{"compound": "orthorhombic ordered MgS₀.₆Se₀.₄", "space_group": "Immm, orthorhombic", "method": "DFT-LDA", "remark": "doubtful: it includes the strain energy of another functional's geometry", "formation energy per atom [eV/atom]": -1.47}
{"compound": "rhombohedral intermetallic MoAl₅", "space_group": "R32, rhombohedral", "method": "PET-OMat-S (machine-learned potential)", "formation energy per atom [eV/atom]": -0.23}
{"compound": "HfPtS3Se", "space_group": "Pm", "method": "r2SCAN+D3(BJ)", "formation energy per atom [eV/atom]": -1.08}
{"compound": "tetragonal Tl₂CdGeSe₄", "space_group": "I4̄2m, tetragonal", "method": "r2SCAN+rVV10", "formation energy per atom [eV/atom]": -0.52}
{"compound": "trigonal cesium hexachloroplumbate(IV) (Cs₂PbCl₆)", "space_group": "P3̄m1, trigonal", "method": "DFT (PBEsol)", "formation energy per atom [eV/atom]": -1.38}
{"compound": "NaAlP2Se6", "space_group": "C2", "method": "vdW-DF3-opt2", "remark": "doubtful: it includes the strain energy of another functional's geometry", "formation energy per atom [eV/atom]": -0.47}
{"compound": "rhombohedral potassium titanium sulfide (KTiS₂)", "space_group": "R3m, rhombohedral", "method": "r2SCAN meta-GGA", "formation energy per atom [eV/atom]": -1.58}
{"compound": "ThCr2Si2-type SrCo₂Si₂", "space_group": "I4/mmm, tetragonal", "method": "MACE-MPA-0 (machine-learned potential)", "formation energy per atom [eV/atom]": -0.53}
{"compound": "Sc5Pd4Zn", "space_group": "P4/mmm", "method": "r2SCAN+rVV10", "formation energy per atom [eV/atom]": -0.83}
{"compound": "rhombohedral Mg₃Zn₃Se₅O", "space_group": "R32, rhombohedral", "method": "PBEsol+D3", "formation energy per atom [eV/atom]": -0.89}
{"compound": "rhombohedral Lu₃TeSe₂H₃", "space_group": "R32, rhombohedral", "method": "SCAN+rVV10", "formation energy per atom [eV/atom]": -1.38}
{"compound": "trigonal barium lanthanum nickel arsenide (BaLaNi₂As₂)", "space_group": "P3̄m1, trigonal", "method": "vdW-DF-C09", "remark": "doubtful: it includes the strain energy of another functional's geometry", "formation energy per atom [eV/atom]": -0.94}
{"compound": "antiperovskite Cr₃NAs", "method": "PET-OMat-S (machine-learned potential)", "formation energy per atom [eV/atom]": -0.30}
{"compound": "Na2Li2V4Se5S3", "space_group": "Cm", "method": "r2SCAN+D3(BJ)", "remark": "doubtful: it includes the strain energy of another functional's geometry", "formation energy per atom [eV/atom]": -1.16}
{"compound": "Mg3Pd", "space_group": "P63/mmc", "method": "r2SCAN meta-GGA", "formation energy per atom [eV/atom]": -0.39}
{"compound": "trigonal ordered Ta₁.₅Nb₂.₅C₃Si", "space_group": "P3m1, trigonal", "method": "DFT (PBEsol)", "formation energy per atom [eV/atom]": -0.64}